{"compound": "fluorinated m-ZrO2(-111) with 18.0 F/nm²", "system": "reaction Zr(SCH3)3* + F* + CH3SH(g) → Zr(SCH3)4* + HF(g) at a top Zr atom (originally bonded to 6 F; already out on the surface, 6.4 Å from its lattice site), rebuilt surface geometry, in-plane cell area 1.33 nm²", "method": "RPBE//r2SCAN+rVV10", "remark": "not checked against measurements; a state may be metastable; includes a rearrangement of the surface; the surface has many rebuilt forms, and lower ones may exist; the surface is metastable, as it has a lower form", "reaction energy of the ligand's uptake [eV]": 1.06}
{"compound": "rutile SnO2", "system": "silicon incorporated on the tin sublattice (Si_Sn), charge 0, D2h symmetry, local vibrational mode: the 3rd highest of 3, in a phonon gap", "method": "r2SCAN meta-GGA", "remark": "its lab check passed, but had no case like this; may lie within the host's longitudinal optical band", "harmonic wavenumber [cm-1]": 400}
{"compound": "rhombohedral BaTiO3", "space_group": "R3m", "system": "Zr on Ba's site", "method": "DD-RSH-CAM", "remark": "not converged with the cell's size", "emission bandwidth at 300 K for hole capture by a center of charge +1 [eV]": 0.76}
{"compound": "ordered Ga0.5Al0.5Sb", "space_group": "#115", "system": "sodium incorporated on the gallium sublattice (Na_Ga), chemically ordered alloy", "method": "HSE06 hybrid DFT", "remark": "spin-orbit coupling matters here, and is left out; may be too deep", "(0/-) thermodynamic transition level above the valence band edge [eV]": 0.13, "(0/-) thermodynamic transition level below the conduction band edge [eV]": 0.97, "(-/2-) thermodynamic transition level above the valence band edge [eV]": 0.52, "(-/2-) thermodynamic transition level below the conduction band edge [eV]": 0.58}
{"compound": "elementary step CHCHO* + * → C2H2* + O* on Ir(100)", "method": "r2SCAN+rVV10//rev-vdW-DF2", "remark": "not checked against measurements", "reaction energy for separately adsorbed reactants and products [eV]": -0.38}
{"compound": "amorphous In-Ga-Zn oxide (In:Ga:Zn = 2:1:1)", "system": "In atom (with a share of the trapped electrons; neighbours O at 2.13, 2.15 and 2.16 Å; nearest metal Ga at 2.64 Å; 1.73 Å from the defect) at an O vacancy with one H 2.3 Å away (charge -1; as H on metal; the missing O was bonded to 1 In and 2 Ga; the metals nearest to the vacant site are Ga at 1.7 Å, In at 1.7 Å, Ga at 2.2 Å, Zn at 3.2 Å and In at 3.2 Å)", "method": "r2SCAN ΔSCF", "remark": "not checked against measurements; a learned potential made the glass; it may ionize in a larger cell; metals trap two of the electrons, and in HSE06 such forms are almost never as stable as charge +1; without the cell's charged background, about 0.2 eV higher per unit of positive charge", "XPS chemical shift ΔE_b of the In 3d level relative to its mean in the defect-free film [eV]": -0.46}
{"compound": "α-Al2O3", "system": "carbon-chlorine pair (C_Al–Cl_O), charge 0, atom: Cl with 1 C at 2.01 Å and 3 Al at 2.18 to 2.37 Å, part of the defect", "method": "r2SCAN ΔSCF", "remark": "such values missed their lab check, which had only other elements", "Cl 2p core-level shift with respect to Cl_O in the +1 charge state [eV]": -1.00, "initial-state Cl 2p binding-energy shift with respect to the Cl_O defect with charge +1 [eV]": -0.45, "Cl 2p XPS shift due to final-state effects (referenced to chlorine substituting for oxygen in the +1 charge state) [eV]": -0.55}
{"compound": "amorphous indium gallium zinc oxide (In:Ga:Zn = 4:1:1 in atomic ratio) with interstitial hydrogen", "system": "number of atoms: 174, sample index: 3", "method": "HISS + transition-state theory with r2SCAN prefactors", "remark": "a learned potential made the glass; the activation energy is too high, to judge by measurements", "log10 D (cm²/s) at 100 °C, q = +1": -18.8, "log10 D (cm²/s) at 200 °C, q = +1": -15.3, "log10 D (cm²/s) at 300 °C, q = +1": -13.0, "log10 D (cm²/s) at 400 °C, q = +1": -11.4}
{"compound": "POF3 adsorbed on Pt(111)", "method": "rev-vdW-DF2", "remark": "this method missed its lab check on binding energies", "free energy of adsorption with harmonic vibrational contributions at 200 °C and 10 Pa [eV]": 0.83, "free energy of adsorption with harmonic vibrational contributions at 300 °C and 10 Pa [eV]": 1.05, "free energy of adsorption with harmonic vibrational contributions at 400 °C and 10 Pa [eV]": 1.27}
{"compound": "hydroxylated monoclinic HfO2(001), with 7.6 bridging OH per nm²", "system": "Zr atom (in C8H26N4Zr; bonded to 4 N, and to 2 O of the surface) of reacted Zr(NMe2)4 (turned into C8H26N4Zr (with H2 from the slab, on O)), coverage 0.95 per nm²", "method": "r2SCAN on r2SCAN+rVV10 geometries", "remark": "other products may be lower", "Bader effective charge of zirconium in the ground state [e]": 2.48, "atoms-in-molecules (AIM) charge on Zr with the core vacancy present and its charge counted [e]": 2.42, "ΔN_Bader of the adsorbate (core-hole state minus ground state, overestimates charge transfer)": 0.29}
{"compound": "amorphous Ga-Zn oxide (Ga:Zn = 1:5)", "system": "O atom (bonded to 1 Ga and 2 Zn; 3.00 Å from the defect) at an O vacancy holding one H (charge -1; as H on metal; the missing O was bonded to 1 Ga and 3 Zn; nearest metals Zn at 1.6 Å, Zn at 2.2 Å, Zn at 2.2 Å, Ga at 2.3 Å and Zn at 3.3 Å)", "method": "LAK on r2SCAN geometries", "remark": "such values missed their lab check; a learned potential made the glass; it may ionize in a larger cell; metals trap two of the electrons, and in HSE06 such forms are almost never as stable as charge +1", "electric quadrupole coupling constant C_Q of the O-17 nucleus [MHz]": 4.59}
{"compound": "α-cristobalite SiO2(101) with 4.9 single silanols per nm²", "system": "band of the O-H stretch of weakly hydrogen-bonded OH bonded to Si (one mode per cell) at the reacting site before the step O-Ru(C5H5)* + H2O + H2O → O-Ru(OH)* + CpH + H2O (earlier: RuCp2 binds at O-H and loses Cp as CpH), 1.6 nm² cell", "method": "rev-vdW-DF2", "bond length averaged over the stretching bonds [Å]": 0.982}
{"compound": "anatase (TiO2)", "system": "interstitial nitrogen atom (N_i), at the global minimum of its migration energy profile", "method": "HSE06 hybrid DFT", "remark": "not checked against measurements", "ΔV_rel (q = -1, E_F = E_V) [Å^3]": 3.7, "relaxation volume at charge -1, Fermi level at the bottom of the conduction band [Å^3]": 3.9}
{"compound": "non-crystalline In-Zn oxide of metal composition In:Zn = 1:5", "system": "O atom (bonded to 4 Zn; 2.86 Å from the defect) at an O vacancy holding one H (charge +1; as H on metal; the missing O was bonded to 2 In and 2 Zn; nearest metals Zn at 2.0 Å, In at 2.2 Å, Zn at 2.3 Å, In at 2.4 Å and In at 2.8 Å)", "method": "r2SCAN meta-GGA", "remark": "not checked against measurements; a learned potential made the glass; without the cell's charged background, about 0.2 eV higher per unit of positive charge; with the core hole its sign may differ", "O 1s BE shift (initial state only) vs. mean O BE of the defect-free film [eV]": 0.20, "initial-state chemical shift of the O 1s XPS binding energy from the same atom's defect-free value [eV]": 0.27}
{"compound": "bare Al(111)", "system": "intact adsorbed WCl5, coverage 0.91 per nm²", "method": "r2SCAN on r2SCAN+rVV10 geometries", "remark": "may be in another magnetic state", "work function Φ of the adsorbate/substrate system [eV]": 5.43}
{"compound": "elementary step WF6* + H* → WF5* + HF* on W(110)", "method": "r2SCAN+rVV10//rev-vdW-DF2", "remark": "this method puts whole depositions too far uphill; an adsorbed state has a lower form, perhaps behind a barrier", "reaction energy for separately adsorbed reactants and products [eV]": -0.33}
{"compound": "SiO2 on biaxially strained Si0.75Ge0.25(110) (in-plane lattice constant of Si)", "system": "Si dangling bond (backed by three Si, a centre of the Pb family) with added OH near the interface, in the Si0.75Ge0.25, 0.8 Å away from interface 2", "method": "HSE06 hybrid DFT", "remark": "one site in one model; the site was built around H, so may be tight; a lower structure may be missing; not checked against measurements", "E_pass with O2 and H2 molecules, E_F at midgap of Si0.75Ge0.25, negative means exothermic [eV]": -3.89, "ΔE_r of passivation by H2O releasing 1/2 H2 (ΔE_r < 0 exothermic), E_F = midgap of Si0.75Ge0.25 [eV]": -1.28}
{"compound": "otherwise H-terminated Si(001)-(2×1) with nonrebonded SB steps", "system": "reaction Si3H8(g) → SiH(SiH3)2* + H* (dissociative adsorption) at two neighbouring atoms of a step's edge (bare Si and bare Si), 4.73 nm² surface cell", "method": "r2SCAN+rVV10", "remark": "its electronic state is in doubt", "d(Si–Si) at the TS (bond formed) [Å]": 4.92, "d(H–Si) at the TS (bond formed) [Å]": 1.62, "TS bond length of the Si–H bond that is cleaved [Å]": 2.00, "lower bound on the imaginary mode frequency at the first-order saddle point [cm-1]": 379}
{"compound": "H abstraction from N2H4* forming NH2NH* and H* on Mo(321) functionalized with 1.8 acac per nm²", "system": "1.67 nm² cell, acac: acetylacetonate", "method": "harmonic transition-state theory on RPBE//rev-vdW-DF2", "remark": "the layer has a lower arrangement that the search missed", "log10 k_f(200 °C) in s⁻¹": 7.4, "log10 k_f(300 °C) in s⁻¹": 8.3, "log10 k_f(400 °C) in s⁻¹": 9.0, "log10 k_b (s⁻¹ per site, unit coverages) at 300 °C": 2.2}
{"compound": "aqueous conversion of [Hg(C2H4NO2)(OH)(H2O)] (distorted seesaw, singlet, ligand bound by 1 amine N and 1 carboxyl O) to [Hg(C2H4NO2)(OH)] (T-shaped, singlet, ligand bound by 1 amine N and 1 carboxyl O)", "system": "balanced by liquid water; ligand, in any protonation state: glycinate", "method": "r2SCAN-D4/SMD//B3LYP-D4 with no outer waters", "remark": "not checked against measurements", "Gibbs energy change under standard-state conditions at 25 °C [kJ mol⁻¹]": -2.0}
{"compound": "cubic In2O3", "system": "interstitial sodium atom (Na_i), +1 charge state, 1 × 10²⁰ defects per cm³, excluding phonon scattering by free carriers", "method": "HSE06 (partly with r2SCAN force constants) + T-matrix and Boltzmann transport", "remark": "the same calculation in r2SCAN missed its lab check on dopants that give free carriers; the defect's scattering is probably a little low", "phonon heat conductivity at a temperature of 200 K [W/m·K]": 19.0, "phonon heat conductivity at a temperature of 400 K [W/m·K]": 8.66, "phonon heat conductivity at a temperature of 600 K [W/m·K]": 5.92}
{"compound": "Ti-substituted Pbca Hf0.25Zr0.75O2 (antipolar orthorhombic), Ti/(all cations) = 3.12%", "system": "relaxed lattice parameters and positions (zero stress), one Zr24Hf7TiO64 SQS, no configurational averaging", "method": "HSE06 on r2SCAN+rVV10 geometries", "remark": "not checked against measurements", "calculated electronic band gap (counting any defect levels) [eV]": 4.75}
{"compound": "reaction of H2O2 with Hf(OH)2F–OHf(OH)3 (model compound for HfO2) in water that cleaves the Hf–O linkage but not the reagent's O–O bond", "system": "explicit solvation by 3 further H2O, 1 mol dm⁻³ etchant, mechanism in which the metal first coordinates the new ligand", "method": "ωB97M-V/SMD//B3LYP-D4", "remark": "this method missed its lab check; includes the metal's uptake of water; the metal may hold too few waters; forms with a further bridge, which can be much lower, were left out", "relative electronic energy of the third intermediate, uncleaved bond and a newly bound group other than H2O on the metal, referenced to the infinitely separated reactants [kJ mol⁻¹]": -202.3, "electronic energy change from the isolated reactants to the fourth TS (cleavage of the hafnium–oxygen bond) [kJ mol⁻¹]": -134.4, "E_el(product complex) − E_el(separated reactants) [kJ mol⁻¹]": -151.1}
{"compound": "Ga dangling bond back-bonded to three N atoms near the HfO2/GaN(0001) interface", "system": "0.7 Å into the GaN from interface 1, the Ga face, (0001), of GaN against HfO2, total charge 0, reaction: Ga-H → bare Ga + H on a nearby anion", "method": "r2SCAN meta-GGA", "remark": "one path at one site in one model; not checked against measurements", "forward barrier height [eV]": 2.10}